r2SCAN predicts that the 24 Zn atoms in low-density amorphous structure of InGaZnO4 at 4.75 grams per cubic centimetre (quenched structure 6, no defects) (remark: not checked against measurements; a learned potential made the glass) has an initial-state σ(ΔEB) of Zn 1s across atoms of 0.47 eV, a minimum initial-state ΔBE(Zn 1s) referenced to the average BE of -0.84 eV and a ΔBE_max(Zn 1s) (initial-state approximation, referenced to the site average) of 1.15 eV.
r2SCAN predicts that the 24 Zn atoms in amorphous 4:2:3 indium-gallium-zinc oxide (quenched structure 3, no defects) (remark: not checked against measurements; a learned potential made the glass) has an initial-state σ(ΔEB) of Zn 1s across atoms of 0.30 eV, a minimum initial-state ΔBE(Zn 1s) referenced to the average BE of -0.47 eV and a ΔBE_max(Zn 1s) (initial-state approximation, referenced to the site average) of 0.71 eV.